Within DD-RSH-CAM, a Mg-for-Ge substitution in alpha-quartz GeO2 (remark: the host's gap may be too wide) is found to have a charge-state transition level (−2/−1) referenced to the VBM of 4.95 eV and a charge-state transition level (−2/−1) under the CBM of 3.72 eV.
Within LAK on r²SCAN geometries, an O atom (bonded to 1 In, 1 Ga and 1 Zn; 3.00 Å from the defect) at an O vacancy (charge +2; the missing O was bonded to 1 In, 1 Ga and 2 Zn; nearest metals In at 2.3 Å, Zn at 2.4 Å, Zn at 2.5 Å, Ga at 2.8 Å and Zn at 3.4 Å) in underdense amorphous InGaZnO4 of density 5.24 g/cm³ (remark: such values missed their lab check; a learned potential made the glass) is found to have a ¹⁷O quadrupole coupling C_Q (eQV_zz/h) of 5.37 MHz.
Within r2SCAN, a Mg-for-Si substitution neighboring an O-for-N substitution in β-Si3N4 (most stable geometry for each charge state) (remark: not checked against measurements) is found to have a relaxation volume in charge state -1 with the Fermi level at the valence band maximum of 7.5 Å³, a defect relaxation volume in charge state -1 at EF = E_CBM of 5.2 Å³, a dE_f/dε_∥ ((001) biaxial strain, tension positive, charge state -1, EF = E_VBM) of -137 meV/%, a lowest slope of formation energy vs. tensile strain among defect orientations, uniaxial stress along [100], charge -1, Fermi level at the valence band maximum of -84 meV/% and a max. dE_f/dε over orientations (uniaxial stress ∥ [100], tensile ε > 0, q = -1, EF = E_VBM) of 0 meV/%.
Within RPBE-D3//r²SCAN+rVV10, atomic F adsorbed on bare wurtzite ZnO(10-10) (coverage 0.75 per nm²) (remark: not checked against measurements; a self-trapped state could be lower; the gap nearly closes, so it's sensitive to the cell and method) is found to have an adsorption energy, defined as E(adsorbate/surface) − E(surface) − E(free adsorbate) of -2.86 eV and an energy of adsorption from half an isolated F2 molecule of -1.88 eV.
normal In-O bond near the interface of a-Al2O3 on a-In3GaZn2O8 (1.7 Å into the amorphous In3GaZn2O8 from interface 1, total charge 0, reaction: In-O + H2 → In-H + H-O) was studied in r²SCAN+rVV10 (remark: one path at one site in one model; may include a change elsewhere in the stack; not checked against measurements), where its energy change from the isolated neutral site and gaseous H2 to the initial state equals 0.75 eV and its energy of the transition state with respect to the neutral site plus free H2 equals 1.26 eV.
The reaction [C5H9O2]* + Mo(CO)6 → [C5H9O2]Mo(CO)5* + CO at a full inhibitor layer of pivalic acid (bound by tBuCOOH + OH* → C5H9O2* + H2O; 2.8 per nm²) on amorphous SiO2 with 4.1 OH per nm² (1.45 nm² cell, gas at 10 Pa) was studied in transition-state theory on HSE06-D3(BJ)//r²SCAN+rVV10 (remark: not checked against measurements; one patch of a glass that a learned potential made; the slab has a lower form; with estimated vibrations), where its activation energy for reaction out of the adsorbed state from the Arrhenius equation at 250 °C equals 1.45 eV, its log10 of the forward rate constant from the adsorbed state (s⁻¹) at 250 °C equals -1.3, its log10(k_rev/s⁻¹) at 250 °C equals 9.0 and its log10 of the reactive sticking coefficient at 250 °C equals -13.3.
Within r²SCAN + T-matrix and Boltzmann transport, B in an interstitial position in w-AlN (direction-averaged, q = +3, n_def = 1e20 cm⁻³, carrier-phonon scattering not included) (remark: this method missed its lab check on dopants that give free carriers; the defect's scattering is probably a little low) is found to have a lattice thermal conductivity reduction at 300 K of 61 % and an increase in inverse thermal conductivity at 300 K of 4.5 m K/kW.
Nitrogen trapped by the aluminum vacancy in RuAl [No. 221] (1 Al and 4 Ru around N, with one Ru hop giving V_Ru + Ru_Al) was studied in PBEsol on rescaled r²SCAN geometries (remark: not checked against measurements; the lone vacancy reconstructs, with one Ru atom moved from its own site to a site of Al), where its ZPE-uncorrected E_bind(N_i–vacancy) with attraction taken as positive equals 0.61 eV and its Eb(N–vacancy) for interstitial N (positive = bound, incl. r²SCAN ZPE) equals 0.61 eV.
the CH3CH(CH3)CHC(CH3)CH3/Ru(10-11) adsorption system was studied in rev-vdW-DF2, where its shortest C–Ru bond length between adsorbate and surface equals 2.17 angstrom and its maximum C-C bond length within the adsorbate equals 1.54 angstrom.
Within HSE06 on r²SCAN+rVV10 geometries, Pca2₁ HfO2 with In on 3.12% and Nb on 3.12% of the cation sites (σ = 0, Hf30InNbO64 SQS (one configuration), lowest path found for P reversal of 32 f.u., no constraint on the path) is found to have a calculated band gap Eg (at the transition state) of 4.8 eV.
Within RPBE ΔSCF on r²SCAN+rVV10 geometries, a surface Ti atom (bonded to 5 N, and to Cl of the adsorbate; level with the adsorbate-free surface's top heavy atom; one of 4 alike) beside intact adsorbed ZrCl4 on bare, unpassivated (100) TiN (adsorbed at a surface density of 0.86 × 10¹⁴ per cm²) (remark: its lab check passed, but had no case like this; its calibration, in a metal, may not carry over) is found to have a Ti 2p3/2 binding energy (referenced to the Fermi level, calibrated to one measured line) of 454.82 eV.
gaseous CuBr2 was studied in ωB97M-V//PBE0-D3(BJ), where its multiplicity of the most stable spin state equals 2.